DFT results

## Sr2ZnTeS5 (space group Cmc21)
r²SCAN results
avg. Bader charge (Sr): 1.56 e
avg. Bader charge (Zn): 0.92 e
avg. Bader charge (Te): 1.26 e
avg. Bader charge (S): -1.06 e

## Li2HfBr6 (space group #163)
r2SCAN+rVV10 results
avg. Bader charge (Li): 0.91 e
avg. Bader charge (Hf): 2.33 e
avg. Bader charge (Br): -0.69 e

## AlVO4 (space group #82)
r²SCAN results
avg. Bader charge (Al): 2.59 e
avg. Bader charge (V): 2.37 e
avg. Bader charge (O): -1.24 e

## chalcopyrite LiInTe2 (space group #122)
r2SCAN+rVV10 results
avg. Bader charge (Li): 0.87 e
avg. Bader charge (In): 0.86 e
avg. Bader charge (Te): -0.87 e

## Sc4HfN4 (space group #87)
r²SCAN results
avg. Bader charge (Sc): 1.70 e
avg. Bader charge (Hf): 1.06 e
avg. Bader charge (N): -1.97 e

## CuGe3P4 (space group #31)
r²SCAN results
avg. Bader charge (Cu): 0.29 e
avg. Bader charge (Ge): 0.69 e
avg. Bader charge (P): -0.59 e

## Ca4GaN (space group #63)
r2SCAN+rVV10 results
avg. Bader charge (Ca): 1.23 e
avg. Bader charge (Ga): -2.82 e
avg. Bader charge (N): -2.10 e

## Y5NiIr4 (space group P4/mmm)
r²SCAN results
avg. Bader charge (Y): 1.66 e
avg. Bader charge (Ni): -1.33 e
avg. Bader charge (Ir): -1.74 e

## Bi2CuPtO6 (space group P21/c)
r2SCAN+U results
avg. Bader charge (Bi): 1.94 e
avg. Bader charge (Cu): 1.18 e
avg. Bader charge (Pt): 1.58 e
avg. Bader charge (O): -1.11 e

## BaCu2SbAs (space group #129)
r²SCAN results
avg. Bader charge (Ba): 1.28 e
avg. Bader charge (Cu): 0.01 e
avg. Bader charge (Sb): -0.69 e
avg. Bader charge (As): -0.60 e

## La3CoIn (space group #1)
r²SCAN results
avg. Bader charge (La): 0.80 e
avg. Bader charge (Co): -1.16 e
avg. Bader charge (In): -1.25 e

## CrTi2Se6 (space group C2/m)
r2SCAN+rVV10 results
avg. Bader charge (Cr): 1.21 e
avg. Bader charge (Ti): 1.70 e
avg. Bader charge (Se): -0.77 e